According to DFT-r2SCAN, Th3PbC2 [No. 194] has a modulus of rigidity (G) of 44 GPa and a tensile modulus of 114 GPa. At the DFT-r2SCAN level, Ti5Si3C [No. 193] shows a modulus of rigidity (G) of 119 GPa and a tensile modulus of 286 GPa. According to r²SCAN+U, Fe11O12 [No. 2] has a modulus of rigidity (G) of 68 GPa and a tensile modulus of 180 GPa. According to r²SCAN+rVV10, CsSnSbTe3 [No. 11] has a modulus of rigidity (G) of 12 GPa and a tensile modulus of 30 GPa. At the DFT-r2SCAN level, BaCuTe2O7 [Ama2] shows a modulus of rigidity (G) of 50 GPa and a tensile modulus of 126 GPa. According to r²SCAN+rVV10, ZnInSbTe [No. 160] has a modulus of rigidity (G) of 22 GPa and a tensile modulus of 58 GPa. At the DFT-r2SCAN level, Ta2Co [No. 140] shows a modulus of rigidity (G) of 83 GPa and a tensile modulus of 222 GPa. At the DFT-r2SCAN level, Ba2(CN2)Cl2 [C2/m] shows a modulus of rigidity (G) of 13 GPa and a tensile modulus of 34 GPa. At the r²SCAN+U level, Ba2La2Co4O11 [No. 47] shows a modulus of rigidity (G) of 73 GPa and a tensile modulus of 187 GPa. According to r²SCAN+U+rVV10, BaV3O8 [No. 11] has a modulus of rigidity (G) of 33 GPa and a tensile modulus of 87 GPa. According to DFT-r2SCAN, Sr3As2O6 [No. 2] has a modulus of rigidity (G) of 29 GPa and a tensile modulus of 74 GPa. According to DFT-r2SCAN, TiS [P-6m2] has a modulus of rigidity (G) of 107 GPa and a tensile modulus of 259 GPa. At the DFT-r2SCAN level, ZrZnGa2 [P4/mmm] shows a modulus of rigidity (G) of 73 GPa and a tensile modulus of 180 GPa. At the DFT-r2SCAN level, Cs2Ca2TeO6 [No. 148] shows a modulus of rigidity (G) of 29 GPa and a tensile modulus of 75 GPa. At the DFT-r2SCAN level, Ni2Si [No. 62] shows a modulus of rigidity (G) of 72 GPa and a tensile modulus of 195 GPa. In the lab, it shows a Young's modulus of 160.88 GPa. At the DFT-r2SCAN level, MnPdAs [Pnma] shows a modulus of rigidity (G) of 25 GPa and a tensile modulus of 69 GPa. According to DFT-r2SCAN, Y2Co2Al [No. 71] has a modulus of rigidity (G) of 36 GPa and a tensile modulus of 95 GPa. According to DFT-r2SCAN, B20 RhSi has a modulus of rigidity (G) of 95 GPa and a tensile modulus of 253 GPa. According to DFT-r2SCAN, Sr2RhO4 [I4/mmm] has a modulus of rigidity (G) of 70 GPa and a tensile modulus of 180 GPa. At the r²SCAN+U level, CaMn2O4 marokite shows a modulus of rigidity (G) of 79 GPa and a tensile modulus of 196 GPa. According to r²SCAN+rVV10, NaSnS2 [No. 166] has a modulus of rigidity (G) of 28 GPa and a tensile modulus of 70 GPa. According to DFT-r2SCAN, Sr10MnRu4O20 [No. 139] has a modulus of rigidity (G) of 79 GPa and a tensile modulus of 200 GPa. According to DFT-r2SCAN, Sc2Au2Sn [No. 127] has a modulus of rigidity (G) of 45 GPa and a tensile modulus of 119 GPa. At the DFT-r2SCAN level, Sr2NdMn3O9 [No. 15] shows a modulus of rigidity (G) of 89 GPa and a tensile modulus of 229 GPa. According to r²SCAN+rVV10, Rb3Hg4Bi2 [C2/m] has a modulus of rigidity (G) of 12 GPa and a tensile modulus of 30 GPa. According to r²SCAN+U, Mg2VO3 [P-3m1] has a modulus of rigidity (G) of 125 GPa and a tensile modulus of 303 GPa. According to DFT-r2SCAN, HfFe6Ga6 [Immm] has a modulus of rigidity (G) of 77 GPa and a tensile modulus of 195 GPa. At the DFT-r2SCAN level, Mn3Fe3Ga2 [No. 47] shows a modulus of rigidity (G) of 64 GPa and a tensile modulus of 163 GPa. According to DFT-r2SCAN, Fe5Pd7 [No. 12] has a modulus of rigidity (G) of 55 GPa and a tensile modulus of 150 GPa. At the DFT-r2SCAN level, MnSn2 [I4/mcm] shows a modulus of rigidity (G) of 41 GPa and a tensile modulus of 99 GPa. At the DFT-r2SCAN level, Ti6Ga2C [P4/mmm] shows a modulus of rigidity (G) of 81 GPa and a tensile modulus of 203 GPa. According to DFT-r2SCAN, Ca4Bi2O [No. 139] has a modulus of rigidity (G) of 34 GPa and a tensile modulus of 83 GPa.